First-principles data

NpPu2F8 (C2/m)
functional: DFT (r2SCAN)
shortest Np–F distance: 2.37 Å
shortest Pu–F distance: 2.41 Å